Calculated properties

Compound; Space group; Theory; Remark; Energy of mixing from BaPo and SrPo in the Fm-3m structure [meV/atom]
SrBaPo2; P4/mmm; HSE12s; doubtful: it includes the strain energy of another functional's geometry; 21.18